Calculated properties

| Formula | System | Method | Remark | Result |
|---|---|---|---|---|
| the reaction Al(N(CH3)2)3* + Ti(N(CH3)2)2Cl2* → Al(N(CH3)2)3Cl* + Ti(N(CH3)2)2Cl* on Al-terminated γ-TiAl(110) | - | harmonic transition-state theory on optB88-vdW//rev-vdW-DF2 | the same calculation in rev-vdW-DF2 missed its lab check on barriers | log10 of the forward rate constant in s⁻¹ (200 °C, per site at unit coverages) -2.7; log10 of the forward rate constant in s⁻¹ (300 °C, per site at unit coverages) 0.1; log10 of the forward rate constant in s⁻¹ (400 °C, per site at unit coverages) 2.0; log10 of the backward rate constant in s⁻¹ (300 °C, per site at unit coverages) 0.2 |
| zincblende boron nitride | Mg dopant on a B site (Mg_B), net charge -1 e | PBEsol | - | distance from Mg to N (the 4 nearest N) 1.82 Å; stretching force constant between Mg and N (the 4 nearest N) 20.7 eV/Å² |
| Si3Ge in the P-4m2 structure with 12.5% Te occupancy of the Ge sublattice (1.5×10²¹ cm⁻³) | ordered alloy phase, periodic dopants in the neutral charge state, undoped r2SCAN lattice vectors, spin-orbit effects omitted | TASK on r2SCAN geometries | not checked against measurements; the sampled k-points may miss some valleys | Fermi level above the conduction band edge (undoped host with as many electrons in jellium) 0.822 eV |
| low-density non-crystalline InGaZnO4 (mass density 5.53 g/cm³) | In atom (bonded to 6 O at 2.06 to 2.36 Å), sample 8, generated by quenching, no defect introduced | r2SCAN with semicore states | such values missed their lab check, which had only other elements; a learned potential made the glass | quadrupole coupling C_Q of ¹¹⁵In 220 MHz |